Computed values

At the LDA level, the neutral point defect Hᵢ in Fr₂Na₃Br₅ (No. 12) (30-atom host supercell) (remark: doubtful: differences from other cells or methods may come from unequal k-meshes, smearings or other settings) shows a largest atomic spin magnetic moment of 0.294 μB. At the GGA-PBEsol level, Hf₅CN₄ (No. 12) shows a formation energy of -1.74 eV atom⁻¹.